Crystal & Symmetry & Method & Result \\
\hline
Ac2PuN4 & I4/mmm & r²SCAN & nearest-neighbour Pu–N distance 2.12 Å; nearest-neighbour Ac–N distance 2.55 Å \\
trigonal Na$_{3}$H$_{2}$F & P$\bar{3}$m1 & HSE06 & calculated band gap E$_{g}$ 4.79 eV \\
hexagonal YCuSi & P6$_{3}$/mmc & r²SCAN & interband part of Im ε(ω) at a photon energy of 0.5 eV 7.5; interband part of Im ε(ω) at a photon energy of 0.75 eV 8.5; interband part of Im ε(ω) at a photon energy of 1 eV 65; interband part of Im ε(ω) at a photon energy of 1.25 eV 40; interband part of Im ε(ω) at a photon energy of 1.5 eV 27; interband part of Im ε(ω) at a photon energy of 2 eV 11 \\
tetragonal Sc$_{5}$ZrPt$_{4}$ & P4/mmm & r²SCAN & ρλ product along the least favorable axis 24.6 ×10⁻¹⁶ Ω m² \\
hexagonal Zr$_{5}$Sn$_{3}$Si & P6$_{3}$/mcm & r²SCAN & calculated band gap E$_{g}$ 0.00 eV \\
Ti5Si3C & P63/mcm & r²SCAN & CIE L* 77; a* value -3; CIELAB b* (+ yellow, − blue) 4; C*$_{ab}$ 5 \\
orthorhombic K$_{2}$AgSbS$_{4}$ & Pnn2 & r2SCAN+rVV10 shifted to the HSE06 gap & n (E ∥ a, λ = 589 nm) 2.42; refractive index n$_{b}$ at 589 nm 2.41; c-axis refractive index at 589 nm 2.32 \\
NaLaSn2Se4 & P2/m & r2SCAN+rVV10 shifted to the HSE06 gap & principal refractive index at 589 nm (37° from a) 3.63; n(589 nm) at 19° from c 3.82; refractive index n$_{b}$ at 589 nm 3.87 \\
monoclinic Rb$_{2}$K$_{3}$TlF$_{6}$ & C2/m & r2SCAN + SOC & SOC-induced valence-band spin splitting 0.00 meV; spin-splitting parameter α of the valence band 0.00 eV Å; conduction band spin-splitting energy 0.00 meV; conduction-band spin-splitting coefficient α 0.00 eV Å \\
triclinic KRuH$_{2}$Cl$_{8}$ & P$\bar{1}$ & r2SCAN+rVV10 & net spin moment 0.00 Bohr magnetons per atom \\
tetragonal BaIrZnAl$_{2}$ & P4/mmm & r²SCAN & mean Bader effective charge Q$_{B}$ of Ba 1.05 e; mean Bader effective charge Q$_{B}$ of Ir -3.89 e; mean Bader effective charge Q$_{B}$ of Zn 0.08 e; mean Bader effective charge Q$_{B}$ of Al 1.38 e \\
trigonal Zr$_{8}$Sn$_{4}$CN$_{3}$ & P$\bar{3}$m1 & r²SCAN & interband part of Im ε(ω) at a photon energy of 3 eV 13; interband part of Im ε(ω) at a photon energy of 5 eV 9.0 \\